Relaxed structures from a DFT study of these cases:
- the reaction Co(PEt3)* + PEt3(g) → Co(PEt3)2* at the added Co atom (originally bonded to 4 Cl) on CoCl2(10-14) with one added CoCl2 unit
- the reaction Co(PEt3)2* + 2 Cl* → CoCl2(PEt3)2(g) at the added Co atom (originally bonded to 4 Cl) on CoCl2(10-14) with one added CoCl2 unit
- the reaction Co* + 2 Cl* → CoCl2(g) at the added Co atom (originally bonded to 4 Cl) on CoCl2(10-14) with one added CoCl2 unit
- the reaction Co* + 2 Cl* + 2 PEt3(g) → CoCl2(PEt3)2(g) at the added Co atom (originally bonded to 4 Cl) on CoCl2(10-14) with one added CoCl2 unit
- the etch reaction CoCl2(s) + 2 PEt3(g) → CoCl2(PEt3)2(g) of bulk CoCl2 (R-3m)
- the added Co atom (originally bonded to 4 Cl) carrying 1 PEt3 on CoCl2(10-14) with one added CoCl2 unit
- the added Co atom (originally bonded to 4 Cl) carrying 2 PEt3 on CoCl2(10-14) with one added CoCl2 unit

They can include metastable forms and reference structures, such as a clean host or a free molecule. Learned potentials proposed many of the starting structures, and made any amorphous part.

A slab (C12Cl50Co25H30P2, net moment 75 μB), relaxed in r2SCAN+rVV10 with the first 18 atoms held:
119
Lattice="12.6963 0 0 4.9352 11.6979 0 0 0 30" pbc="T T F"
Cl 12.586 0.162 6.004
Cl 2.826 2.115 6
Cl 5.766 4.064 6.002
Cl 8.706 6.013 6.003
Cl 11.646 7.96 6.004
Cl 14.584 9.909 6.005
Cl 7.898 0.851 6.411
Cl 10.836 2.801 6.411
Cl 13.774 4.753 6.413
Cl 4.016 6.702 6.414
Cl 6.955 8.65 6.414
Cl 9.894 10.598 6.411
Co 10.335 0.365 6.519
Co 13.272 2.317 6.518
Co 3.514 4.268 6.518
Co 6.454 6.216 6.52
Co 9.395 8.165 6.52
Co 12.332 10.114 6.519
Co 7.794 1.008 8.821
Co 10.731 2.957 8.817
Co 13.671 4.919 8.826
Co 3.908 6.863 8.842
Co 6.841 8.809 8.828
Co 9.79 10.755 8.819
Cl 10.196 0.572 8.856
Cl 5.41 1.41 8.869
Cl 13.137 2.531 8.852
Cl 8.347 3.362 8.867
Cl 3.376 4.483 8.857
Cl 11.288 5.308 8.867
Cl 6.309 6.428 8.859
Cl 14.23 7.271 8.903
Cl 9.247 8.374 8.853
Cl 4.457 9.208 8.905
Cl 12.195 10.323 8.856
Cl 7.408 11.156 8.869
Cl 7.73 1.106 11.259
Co 5.354 1.503 11.31
Cl 2.955 1.942 11.281
Cl 10.668 3.047 11.256
Co 8.286 3.453 11.308
Cl 5.882 3.89 11.32
Cl 13.607 5.002 11.272
Co 11.222 5.388 11.31
Cl 8.815 5.836 11.292
Cl 3.842 6.955 11.305
Cl 11.731 7.761 11.268
Cl 6.791 8.903 11.278
Cl 9.727 10.849 11.262
Co 7.356 11.251 11.314
Cl 4.968 11.693 11.267
Co 14.15 7.363 11.357
Co 4.398 9.312 11.359
Cl 14.704 9.719 11.442
Co 12.549 0.219 13.586
Co 2.833 2.147 13.612
Co 8.688 6.013 13.629
Co 11.615 8.034 13.582
Cl 5.251 1.639 13.721
Cl 8.207 3.594 13.718
Co 5.778 4.053 13.669
Cl 11.107 5.529 13.727
Cl 7.258 11.432 13.743
Cl 13.972 7.466 13.779
Cl 4.369 9.512 13.772
Co 14.572 9.914 13.886
Cl 10.304 0.505 13.97
Cl 12.204 10.216 13.953
Cl 13.265 2.386 14.087
Cl 3.525 4.274 14.21
Cl 6.451 6.212 14.206
Cl 9.378 8.159 14.204
H 11.086 2.155 15.934
H 9.182 10.242 16.239
Cl 14.655 9.728 16.298
H 0.414 0.795 16.432
H 10.338 11.56 16.432
Cl 7.538 1.53 16.467
H 12.168 4.282 16.535
H 11.428 9.279 16.545
H 17.131 10.972 16.471
H 9.942 3.124 16.807
C 10.893 2.595 16.915
C 9.868 10.718 16.94
C 5.083 11.633 17.05
Co 13.718 11.607 17.24
C 12.024 3.534 17.317
H 6.002 11.087 17.27
H 12.973 3.008 17.432
C 10.905 9.703 17.407
H 9.279 11.102 17.777
H 10.428 8.871 17.939
P 10.541 1.201 18.047
H 11.81 4.061 18.249
C 12.157 0.379 18.341
H 13.137 8.168 18.313
P 12.225 10.351 18.508
H 5.521 1.097 18.915
H 12.795 1.064 18.91
H 16.897 11.212 18.981
C 12.916 8.791 19.183
H 14.959 9.46 19.431
H 9.29 2.645 19.464
C 10.17 2.021 19.646
H 7.035 1.444 19.713
C 6.108 0.876 19.805
H 12.128 8.29 19.755
H 10.997 2.692 19.895
C 11.33 11.081 19.94
C 14.175 8.982 20.021
H 10.405 10.51 20.074
H 14.557 8.021 20.367
H 9.104 0.352 20.526
H 5.566 1.242 20.679
C 9.911 1.04 20.783
H 11.945 10.892 20.825
H 13.989 9.601 20.902
H 10.797 0.442 21.006
H 9.628 1.567 21.696

A slab (C12Cl50Co25H30P2, net moment 75 μB), relaxed in r2SCAN+rVV10 with the first 18 atoms held:
119
Lattice="12.6963 0 0 4.9352 11.6979 0 0 0 30" pbc="T T F"
Cl 12.586 0.162 6.004
Cl 2.826 2.115 6
Cl 5.766 4.064 6.002
Cl 8.706 6.013 6.003
Cl 11.646 7.96 6.004
Cl 14.584 9.909 6.005
Cl 7.898 0.851 6.411
Cl 10.836 2.801 6.411
Cl 13.774 4.753 6.413
Cl 4.016 6.702 6.414
Cl 6.955 8.65 6.414
Cl 9.894 10.598 6.411
Co 10.335 0.365 6.519
Co 13.272 2.317 6.518
Co 3.514 4.268 6.518
Co 6.454 6.216 6.52
Co 9.395 8.165 6.52
Co 12.332 10.114 6.519
Co 7.792 1.011 8.821
Co 10.729 2.959 8.817
Co 13.67 4.919 8.828
Co 3.907 6.863 8.843
Co 6.842 8.808 8.827
Co 9.791 10.755 8.818
Cl 10.194 0.574 8.856
Cl 5.409 1.414 8.864
Cl 13.135 2.533 8.851
Cl 8.346 3.366 8.872
Cl 3.376 4.484 8.857
Cl 11.287 5.309 8.873
Cl 6.309 6.428 8.859
Cl 14.229 7.271 8.909
Cl 9.248 8.373 8.854
Cl 4.455 9.207 8.903
Cl 12.195 10.324 8.856
Cl 7.408 11.155 8.863
Cl 0.033 0.001 11.253
Cl 7.725 1.109 11.257
Co 5.348 1.509 11.302
Cl 2.946 1.946 11.277
Cl 10.667 3.044 11.257
Co 8.285 3.454 11.314
Cl 5.884 3.897 11.325
Cl 13.608 4.998 11.274
Co 11.222 5.385 11.318
Cl 8.816 5.838 11.319
Cl 3.845 6.957 11.308
Cl 11.729 7.756 11.287
Cl 6.79 8.904 11.275
Cl 9.727 10.851 11.256
Co 7.356 11.253 11.305
Co 14.151 7.36 11.365
Co 4.399 9.314 11.357
Cl 14.705 9.715 11.447
Co 12.536 0.224 13.564
Co 2.83 2.14 13.613
Co 11.63 8.018 13.607
Cl 5.24 1.637 13.705
Cl 8.208 3.579 13.728
Co 5.776 4.047 13.676
Cl 11.121 5.505 13.733
Co 8.702 5.999 13.663
Cl 7.259 11.425 13.725
Cl 13.987 7.457 13.788
Cl 4.375 9.528 13.774
Co 14.578 9.91 13.893
Cl 10.292 0.515 13.953
Cl 12.211 10.198 13.96
Cl 13.269 2.357 14.143
Cl 3.521 4.27 14.212
Cl 6.462 6.197 14.238
Cl 9.408 8.127 14.293
H 10.513 2.608 15.688
H 12.2 0.239 16.268
Cl 14.692 9.756 16.294
Cl 7.384 1.377 16.366
H 9.847 4.828 16.519
C 10.735 2.883 16.722
H 11.768 3.243 16.739
H 11.341 9.567 16.704
H 0.923 2.137 17.192
H 8.744 3.621 17.186
C 9.777 3.972 17.194
H 10.549 11.027 17.199
Co 13.774 11.669 17.183
C 12.239 0.459 17.34
H 1.692 0.573 17.414
H 9.035 9.063 17.498
C 10.929 10.077 17.582
C 0.833 1.18 17.707
P 10.661 1.329 17.693
H 17.109 11.18 17.828
H 10.023 4.328 18.196
C 9.826 9.246 18.227
H 13.08 8.24 18.322
H 10.189 8.274 18.564
P 12.382 10.489 18.622
H 0.904 1.36 18.781
H 9.379 9.757 19.083
H 5.278 0.846 19.157
C 12.972 8.858 19.218
H 15.076 9.356 19.344
H 6.829 1.628 19.376
C 10.817 1.888 19.434
H 11.655 2.587 19.509
H 9.909 2.454 19.657
C 6.12 0.943 19.843
H 12.19 8.408 19.837
C 14.295 8.922 19.971
C 11.7 11.288 20.127
H 11.891 0.171 20.237
H 10.139 0.029 20.311
H 14.619 7.922 20.262
C 10.97 0.729 20.412
H 10.987 10.599 20.592
H 5.754 1.396 20.766
H 12.533 11.4 20.828
H 14.215 9.52 20.882
H 10.988 1.087 21.443

A slab (C12Cl50Co25H30P2, net moment 75 μB), relaxed in r2SCAN+rVV10 with the first 18 atoms held:
119
Lattice="12.6963 0 0 4.9352 11.6979 0 0 0 30" pbc="T T F"
Cl 12.586 0.162 6.004
Cl 2.826 2.115 6
Cl 5.766 4.064 6.002
Cl 8.706 6.013 6.003
Cl 11.646 7.96 6.004
Cl 14.584 9.909 6.005
Cl 7.898 0.851 6.411
Cl 10.836 2.801 6.411
Cl 13.774 4.753 6.413
Cl 4.016 6.702 6.414
Cl 6.955 8.65 6.414
Cl 9.894 10.598 6.411
Co 10.335 0.365 6.519
Co 13.272 2.317 6.518
Co 3.514 4.268 6.518
Co 6.454 6.216 6.52
Co 9.395 8.165 6.52
Co 12.332 10.114 6.519
Co 7.794 1.008 8.82
Co 10.732 2.957 8.816
Co 13.672 4.92 8.826
Co 3.908 6.864 8.843
Co 6.841 8.81 8.829
Co 9.79 10.755 8.819
Cl 10.196 0.572 8.855
Cl 5.41 1.411 8.866
Cl 13.138 2.532 8.852
Cl 8.347 3.363 8.864
Cl 3.377 4.484 8.857
Cl 11.289 5.309 8.866
Cl 6.309 6.429 8.859
Cl 14.231 7.273 8.904
Cl 9.247 8.375 8.853
Cl 4.457 9.208 8.907
Cl 12.194 10.322 8.856
Cl 7.406 11.156 8.87
Cl 7.731 1.107 11.256
Co 5.356 1.504 11.307
Cl 2.956 1.943 11.278
Cl 10.67 3.047 11.253
Co 8.287 3.455 11.303
Cl 5.883 3.891 11.32
Cl 13.609 5.003 11.271
Co 11.224 5.388 11.309
Cl 8.818 5.839 11.291
Cl 3.843 6.956 11.308
Cl 11.733 7.761 11.271
Cl 6.789 8.906 11.281
Cl 9.725 10.849 11.261
Co 7.354 11.253 11.315
Cl 4.965 11.694 11.272
Co 14.151 7.364 11.359
Co 4.397 9.312 11.363
Cl 14.706 9.72 11.448
Co 12.546 0.225 13.591
Co 2.831 2.15 13.607
Co 8.692 6.009 13.63
Co 11.619 8.03 13.587
Cl 5.254 1.637 13.715
Cl 8.214 3.592 13.709
Co 5.785 4.048 13.673
Cl 11.112 5.524 13.726
Cl 7.255 11.438 13.746
Cl 13.975 7.464 13.783
Cl 4.364 9.516 13.78
Co 14.574 9.909 13.897
Cl 12.206 10.215 13.944
Cl 10.298 0.508 13.985
Cl 13.261 2.399 14.065
Cl 3.53 4.271 14.213
Cl 6.457 6.207 14.21
Cl 9.384 8.152 14.213
H 11.06 2.253 15.889
H 10.558 11.383 16.034
H 9.203 10.268 16.201
Cl 14.608 9.748 16.308
H 0.393 0.816 16.366
H 17.12 10.987 16.433
Cl 7.512 1.677 16.517
H 12.194 4.344 16.537
H 9.957 3.219 16.818
H 11.368 9.157 16.814
C 9.973 10.81 16.751
C 10.898 2.666 16.887
C 5.071 11.661 16.998
H 5.995 11.125 17.22
Co 13.699 11.686 17.161
C 12.059 3.567 17.292
H 13.001 3.019 17.352
H 9.482 11.521 17.418
C 10.85 9.82 17.516
P 10.536 1.246 17.984
H 10.243 9.185 18.169
C 12.147 0.42 18.284
H 11.888 4.059 18.251
P 12.167 10.599 18.527
H 13.321 8.559 18.661
H 12.789 1.104 18.851
H 16.88 11.256 18.927
H 6.167 0.911 19.132
H 9.171 2.524 19.45
C 12.913 9.197 19.451
C 10.133 2.023 19.598
H 9.253 10.912 19.554
C 11.28 11.694 19.706
H 10.874 2.796 19.817
H 11.128 8.034 19.932
H 13.784 9.6 19.977
C 9.975 11.192 20.321
C 12.044 8.386 20.408
H 9.391 0.188 20.493
H 7.064 0.267 20.485
C 10.053 1.02 20.744
H 12.592 7.507 20.754
H 4.586 0.284 20.924
H 11.033 0.603 20.978
H 10.125 10.328 20.966
H 11.767 8.966 21.288
H 9.668 1.493 21.649

A slab (C12Cl50Co25H30P2, net moment 73 μB), relaxed in r2SCAN+rVV10 with the first 18 atoms held:
119
Lattice="12.6963 0 0 4.9352 11.6979 0 0 0 30" pbc="T T F"
Cl 12.586 0.162 6.004
Cl 2.826 2.115 6
Cl 5.766 4.064 6.002
Cl 8.706 6.013 6.003
Cl 11.646 7.96 6.004
Cl 14.584 9.909 6.005
Cl 7.898 0.851 6.411
Cl 10.836 2.801 6.411
Cl 13.774 4.753 6.413
Cl 4.016 6.702 6.414
Cl 6.955 8.65 6.414
Cl 9.894 10.598 6.411
Co 10.335 0.365 6.519
Co 13.272 2.317 6.518
Co 3.514 4.268 6.518
Co 6.454 6.216 6.52
Co 9.395 8.165 6.52
Co 12.332 10.114 6.519
Co 7.8 0.995 8.814
Cl 5.414 1.406 8.836
Co 10.731 2.965 8.817
Co 13.665 4.928 8.842
Co 3.898 6.871 8.844
Co 6.846 8.81 8.821
Co 9.801 10.744 8.815
Cl 10.199 0.57 8.855
Cl 13.132 2.54 8.852
Cl 8.345 3.351 8.854
Cl 3.368 4.49 8.856
Cl 11.289 5.327 8.897
Cl 6.304 6.433 8.853
Cl 9.259 8.368 8.856
Cl 4.453 9.215 8.901
Cl 12.203 10.309 8.859
Cl 7.42 11.157 8.857
Cl 14.217 7.274 8.95
Cl 10.654 3.038 11.25
Cl 0.059 0.009 11.258
Cl 7.718 1.093 11.25
Co 5.341 1.519 11.254
Cl 2.948 1.958 11.265
Co 8.271 3.433 11.294
Cl 5.865 3.897 11.264
Cl 13.597 4.987 11.299
Co 11.203 5.396 11.341
Cl 8.784 5.801 11.262
Cl 3.869 6.958 11.301
Cl 6.807 8.909 11.255
Co 4.419 9.322 11.346
Cl 9.745 10.857 11.253
Co 7.375 11.257 11.297
Co 14.166 7.35 11.424
Cl 11.77 7.749 11.515
Cl 14.724 9.711 11.514
Co 12.555 0.231 13.574
Co 2.791 2.149 13.597
Co 5.739 4.107 13.598
Co 8.649 6.05 13.583
Cl 5.249 1.665 13.661
Cl 8.127 3.572 13.72
Cl 7.301 11.446 13.721
Cl 11.001 5.387 13.76
Cl 14.128 7.411 13.831
Cl 4.495 9.516 13.767
Cl 10.309 0.489 13.909
Co 11.639 7.735 13.969
Cl 9.293 8.21 13.952
Co 14.771 9.84 13.971
Cl 13.263 2.351 14.188
Cl 3.51 4.264 14.226
Cl 6.417 6.234 14.189
Cl 12.344 10.043 14.389
H 7.615 0.885 15.336
H 10.018 11.027 15.351
Cl 11.602 7.515 16.337
Cl 14.952 9.861 16.323
H 4.506 0.584 16.426
C 7.409 1.139 16.378
H 6.671 1.947 16.359
C 9.881 11.279 16.404
H 9.142 2.409 16.535
H 8.021 10.201 16.525
H 14.711 6.971 16.749
Co 12.685 9.523 16.681
H 9.411 9.26 17.045
H 9.423 0.763 17.088
C 8.693 1.574 17.076
C 8.966 10.257 17.069
P 11.56 11.365 17.143
C 15.004 6.876 17.794
H 2.661 5.855 17.951
H 15.839 7.555 17.965
H 8.511 1.899 18.103
H 8.741 10.519 18.105
H 4.634 1.631 18.406
H 6.207 2.413 18.546
H 13.009 6.471 18.49
C 13.83 7.151 18.725
P 13.1 8.838 18.677
C 6.262 0.253 18.855
C 5.58 1.617 18.947
H 10.768 8.59 19.086
H 15.267 9.696 19.089
H 10.563 11.191 19.312
H 7.198 0.258 19.418
H 14.064 10.915 19.38
C 14.312 9.872 19.59
H 14.11 6.97 19.768
C 11.618 8.683 19.766
H 5.366 1.859 19.99
H 11.605 6.573 20.307
H 11.511 9.644 20.272
C 11.594 7.549 20.789
C 14.427 9.628 21.091
H 14.704 8.597 21.316
H 10.677 7.613 21.379
H 12.435 7.594 21.48
H 15.199 10.272 21.516
H 13.493 9.847 21.611

A slab (C12Cl50Co25H30P2, net moment 73 μB), relaxed in r2SCAN+rVV10 with the first 18 atoms held:
119
Lattice="12.6963 0 0 4.9352 11.6979 0 0 0 30" pbc="T T F"
Cl 12.586 0.162 6.004
Cl 2.826 2.115 6
Cl 5.766 4.064 6.002
Cl 8.706 6.013 6.003
Cl 11.646 7.96 6.004
Cl 14.584 9.909 6.005
Cl 7.898 0.851 6.411
Cl 10.836 2.801 6.411
Cl 13.774 4.753 6.413
Cl 4.016 6.702 6.414
Cl 6.955 8.65 6.414
Cl 9.894 10.598 6.411
Co 10.335 0.365 6.519
Co 13.272 2.317 6.518
Co 3.514 4.268 6.518
Co 6.454 6.216 6.52
Co 9.395 8.165 6.52
Co 12.332 10.114 6.519
Co 7.8 0.994 8.815
Cl 5.415 1.407 8.839
Co 10.73 2.967 8.82
Co 13.662 4.929 8.842
Co 3.897 6.87 8.842
Co 6.847 8.809 8.819
Co 9.802 10.744 8.814
Cl 10.199 0.57 8.856
Cl 13.13 2.541 8.852
Cl 8.346 3.351 8.858
Cl 3.366 4.489 8.856
Cl 11.287 5.329 8.904
Cl 6.304 6.431 8.853
Cl 14.215 7.276 8.947
Cl 9.26 8.367 8.855
Cl 4.453 9.215 8.896
Cl 12.203 10.309 8.859
Cl 7.42 11.158 8.854
Cl 6.811 8.908 11.249
Cl 0.058 0.007 11.262
Cl 7.719 1.09 11.253
Co 5.341 1.513 11.259
Cl 2.948 1.956 11.267
Cl 10.654 3.04 11.256
Co 8.27 3.431 11.298
Cl 5.863 3.892 11.273
Cl 13.594 4.989 11.3
Cl 8.78 5.8 11.268
Cl 3.867 6.956 11.295
Co 4.423 9.319 11.338
Cl 9.744 10.855 11.25
Co 7.372 11.258 11.293
Co 11.203 5.398 11.352
Co 14.163 7.355 11.416
Cl 11.769 7.754 11.521
Cl 14.729 9.715 11.514
Co 12.582 0.226 13.583
Co 2.805 2.15 13.6
Co 5.751 4.101 13.609
Co 8.653 6.062 13.586
Cl 5.245 1.65 13.667
Cl 8.127 3.565 13.724
Cl 7.303 11.44 13.721
Cl 10.996 5.403 13.773
Cl 14.128 7.408 13.82
Cl 4.515 9.497 13.754
Cl 10.34 0.476 13.944
Cl 9.289 8.233 13.926
Co 11.633 7.76 13.981
Co 14.804 9.827 13.969
Cl 13.277 2.356 14.185
Cl 3.524 4.264 14.236
Cl 6.424 6.23 14.203
Cl 12.407 10.057 14.425
H 7.475 0.87 15.367
H 10.022 10.837 15.376
Cl 11.542 7.584 16.34
Cl 15.029 9.805 16.331
H 4.487 0.45 16.366
C 7.303 1.101 16.419
H 6.533 1.879 16.441
C 9.863 11.146 16.411
H 8.964 2.464 16.535
H 14.531 6.797 16.496
H 8.016 10.047 16.53
Co 12.786 9.512 16.711
H 9.371 0.819 17.001
C 8.595 1.584 17.065
C 8.932 10.164 17.112
H 9.393 9.179 17.194
P 11.525 11.286 17.183
C 14.897 6.621 17.506
H 2.486 5.57 17.577
H 3.099 7.224 17.642
H 8.454 1.857 18.114
H 8.652 10.508 18.111
H 12.93 6.344 18.346
H 4.462 1.428 18.43
C 13.827 6.934 18.545
H 5.985 2.304 18.584
P 13.27 8.685 18.658
C 6.171 0.153 18.888
C 5.404 1.47 18.978
H 15.542 9.263 18.995
H 14.388 11.501 19.078
H 10.994 8.329 19.255
H 10.519 11.049 19.34
H 7.103 0.216 19.452
H 14.179 6.674 19.548
C 14.654 9.421 19.611
C 11.874 8.595 19.848
H 5.169 1.695 20.02
C 14.521 10.892 19.972
H 11.714 9.613 20.206
H 14.775 8.807 20.51
H 15.42 11.241 20.482
H 13.676 11.069 20.641
H 12.109 6.606 20.707
C 12.042 7.644 21.031
H 12.934 7.875 21.617
H 11.182 7.727 21.698

A slab (C12Cl50Co25H30P2, net moment 71 μB), relaxed in r2SCAN+rVV10 with the first 18 atoms held:
119
Lattice="12.6963 0 0 4.9352 11.6979 0 0 0 30" pbc="T T F"
Cl 12.586 0.162 6.004
Cl 2.826 2.115 6
Cl 5.766 4.064 6.002
Cl 8.706 6.013 6.003
Cl 11.646 7.96 6.004
Cl 14.584 9.909 6.005
Cl 7.898 0.851 6.411
Cl 10.836 2.801 6.411
Cl 13.774 4.753 6.413
Cl 4.016 6.702 6.414
Cl 6.955 8.65 6.414
Cl 9.894 10.598 6.411
Co 10.335 0.365 6.519
Co 13.272 2.317 6.518
Co 3.514 4.268 6.518
Co 6.454 6.216 6.52
Co 9.395 8.165 6.52
Co 12.332 10.114 6.519
Co 7.8 0.996 8.814
Cl 5.414 1.407 8.843
Co 10.731 2.968 8.818
Co 13.665 4.927 8.844
Co 3.896 6.868 8.845
Co 6.844 8.809 8.817
Co 9.802 10.745 8.813
Cl 10.201 0.573 8.856
Cl 13.134 2.542 8.853
Cl 8.344 3.35 8.857
Cl 3.367 4.488 8.858
Cl 11.289 5.329 8.897
Cl 6.301 6.429 8.853
Cl 9.259 8.368 8.855
Cl 4.449 9.211 8.896
Cl 12.205 10.31 8.858
Cl 7.421 11.157 8.854
Cl 14.215 7.271 8.953
Cl 0.064 0.007 11.246
Cl 6.803 8.902 11.246
Cl 9.75 10.852 11.248
Cl 7.722 1.092 11.252
Co 5.343 1.511 11.266
Cl 2.953 1.955 11.287
Cl 10.658 3.046 11.251
Co 8.272 3.429 11.297
Cl 5.858 3.887 11.282
Cl 13.592 4.991 11.307
Co 11.199 5.403 11.342
Cl 8.777 5.797 11.254
Cl 3.864 6.957 11.305
Co 4.417 9.321 11.34
Co 7.378 11.249 11.291
Co 14.164 7.349 11.431
Cl 11.767 7.759 11.503
Cl 14.718 9.708 11.506
Co 12.567 0.226 13.562
Co 2.824 2.119 13.629
Co 5.758 4.095 13.618
Co 8.646 6.074 13.57
Cl 5.268 1.633 13.682
Cl 8.134 3.574 13.721
Cl 7.308 11.417 13.704
Cl 10.989 5.417 13.764
Cl 14.102 7.433 13.845
Cl 4.489 9.516 13.756
Cl 10.321 0.507 13.854
Co 11.613 7.785 13.946
Cl 9.27 8.244 13.899
Co 14.765 9.866 13.959
Cl 13.294 2.325 14.225
Cl 6.42 6.232 14.2
Cl 3.537 4.238 14.268
Cl 12.348 10.092 14.407
H 7.627 0.928 15.34
H 10.138 11.166 15.534
Cl 11.508 7.608 16.305
Cl 14.996 9.899 16.299
H 3.145 0.452 16.423
C 7.557 1.178 16.4
H 9.308 2.435 16.394
H 6.853 2.013 16.477
H 4.418 1.657 16.6
H 15.495 7.214 16.559
C 10.032 11.278 16.616
Co 12.744 9.494 16.678
H 9.647 0.757 16.79
C 4.083 0.673 16.936
C 8.933 1.566 16.937
H 9.67 10.307 16.969
P 11.756 11.428 17.253
C 15.586 7.003 17.622
H 3.355 6.021 17.728
H 13.538 6.338 17.758
H 3.864 0.73 18.003
H 8.911 1.814 18
H 3.564 7.748 18.046
C 14.226 6.986 18.307
P 13.292 8.558 18.551
H 5.395 2.139 18.66
H 7.11 2.482 18.817
C 6.628 0.359 18.984
H 11.57 7.009 19.032
H 10.33 9.194 19.054
H 15.025 10.112 19.063
C 6.305 1.842 19.175
H 14.312 6.567 19.316
H 10.784 11.445 19.442
H 7.554 0.123 19.513
C 11.946 7.865 19.596
C 14.32 9.564 19.691
C 10.801 8.796 19.954
H 13.649 10.308 20.127
H 6.168 2.051 20.238
H 15.78 8.104 20.384
H 12.421 7.467 20.498
H 10.038 8.258 20.518
H 11.137 9.632 20.569
C 15.049 8.8 20.794
H 14.361 8.234 21.424
H 15.583 9.499 21.44

A slab (C12Cl50Co25H30P2, net moment 75 μB), relaxed in r2SCAN+rVV10 with the first 18 atoms held:
119
Lattice="12.6963 0 0 4.9352 11.6979 0 0 0 30" pbc="T T F"
Cl 12.586 0.162 6.004
Cl 2.826 2.115 6
Cl 5.766 4.064 6.002
Cl 8.706 6.013 6.003
Cl 11.646 7.96 6.004
Cl 14.584 9.909 6.005
Cl 7.898 0.851 6.411
Cl 10.836 2.801 6.411
Cl 13.774 4.753 6.413
Cl 4.016 6.702 6.414
Cl 6.955 8.65 6.414
Cl 9.894 10.598 6.411
Co 10.335 0.365 6.519
Co 13.272 2.317 6.518
Co 3.514 4.268 6.518
Co 6.454 6.216 6.52
Co 9.395 8.165 6.52
Co 12.332 10.114 6.519
Co 7.8 0.999 8.816
Cl 5.414 1.409 8.846
Co 10.731 2.965 8.82
Co 13.664 4.923 8.838
Co 3.903 6.869 8.839
Co 6.848 8.813 8.821
Co 9.799 10.748 8.817
Cl 10.199 0.572 8.855
Cl 13.13 2.536 8.852
Cl 8.347 3.354 8.862
Cl 3.369 4.487 8.856
Cl 11.287 5.322 8.893
Cl 6.308 6.432 8.854
Cl 14.221 7.272 8.928
Cl 9.257 8.371 8.856
Cl 4.461 9.216 8.893
Cl 12.2 10.313 8.858
Cl 7.418 11.162 8.861
Cl 0.055 0.017 11.269
Cl 7.723 1.097 11.254
Co 5.347 1.51 11.271
Cl 2.951 1.96 11.28
Cl 10.655 3.045 11.262
Co 8.272 3.435 11.303
Cl 5.863 3.891 11.28
Cl 13.596 4.989 11.292
Co 11.205 5.402 11.34
Cl 8.781 5.805 11.269
Cl 3.87 6.959 11.291
Cl 6.804 8.914 11.26
Co 4.42 9.324 11.339
Cl 9.739 10.858 11.254
Co 7.371 11.261 11.304
Co 14.163 7.358 11.387
Cl 11.762 7.749 11.445
Cl 14.739 9.722 11.444
Co 12.546 0.231 13.587
Co 2.796 2.145 13.613
Co 5.751 4.108 13.612
Co 8.658 6.08 13.586
Cl 5.249 1.655 13.682
Cl 8.134 3.58 13.734
Cl 7.292 11.443 13.734
Cl 11.009 5.461 13.763
Cl 14.114 7.432 13.783
Cl 4.444 9.524 13.761
Co 11.646 7.866 13.891
Co 14.676 9.872 13.888
Cl 10.307 0.495 13.973
Cl 9.284 8.245 13.971
Cl 12.317 10.143 14.027
Cl 13.266 2.353 14.203
Cl 6.423 6.243 14.195
Cl 3.522 4.257 14.254
H 7.562 0.791 15.387
H 10.058 10.813 15.381
Cl 11.691 7.599 16.307
Cl 14.91 9.716 16.305
H 4.5 0.424 16.365
C 7.363 1.054 16.428
H 6.613 1.851 16.408
C 9.881 11.124 16.413
H 8.034 10.031 16.542
H 9.064 2.362 16.574
H 14.495 6.671 16.75
H 9.397 0.722 17.106
C 8.644 1.512 17.114
Co 12.844 9.352 17.085
C 8.956 10.136 17.115
H 9.412 9.146 17.179
P 11.53 11.278 17.193
H 2.442 5.293 17.635
C 14.912 6.358 17.707
H 3.157 6.891 17.849
H 8.468 1.822 18.148
H 8.693 10.468 18.122
H 4.441 1.292 18.57
H 5.929 2.235 18.625
H 12.987 6.09 18.654
C 6.229 0.1 18.919
C 13.931 6.606 18.852
C 5.411 1.38 19.062
P 13.495 8.372 19.095
H 15.787 8.972 19.105
H 14.581 11.149 19.301
H 7.191 0.193 19.43
H 10.649 10.955 19.39
H 14.328 6.219 19.796
C 14.998 9.096 19.85
H 11.342 7.907 19.98
H 5.23 1.605 20.115
C 14.833 10.572 20.193
C 12.238 8.342 20.434
H 11.989 9.386 20.647
H 15.759 10.981 20.601
H 15.285 8.509 20.728
H 14.047 10.73 20.935
H 12.806 6.551 21.533
C 12.61 7.607 21.717
H 13.498 8.038 22.184
H 11.796 7.669 22.442
